formula & symmetry & theory & formation energy per atom [eV/atom] \\
\hline
Sr$_4$CaO$_5$ & I4/m, No. 87 & MACE-MPA-0 (machine-learned potential) & -2.89 \\